Q: What does r2SCAN give for Cr3Rh3S8 (P-1, triclinic)?
A: The mean Bader basin volume (Cr) is 9.6 Å³, the mean Bader basin volume (Rh) is 14.1 Å³ and the mean Bader basin volume (S) is 19.8 Å³.